[LAK on r²SCAN geometries] amorphous InGaZnO4 of low density (5.24 g/cm³), O atom (neighbours In at 2.09 Å (which has 6 O), In at 2.11 Å (3 O), In at 2.12 Å (5 O); 3.29 Å from the defect) at an O vacancy holding one H (charge 0; as H on metal; the missing O was bonded to 1 In and 2 Zn; nearest metals Zn at 1.6 Å, Zn at 2.0 Å, In at 2.1 Å, Zn at 3.8 Å and In at 4.0 Å) (remark: not checked against measurements; a learned potential made the glass; it may ionize in a larger cell; this form is never the stable one in HSE06): isotropic ¹⁷O hyperfine coupling = -88.0 MHz, principal ¹⁷O hyperfine value (smallest in size) = -79.0 MHz, principal ¹⁷O hyperfine value (middle in size) = -79.0 MHz, principal ¹⁷O hyperfine value (largest in size) = -107 MHz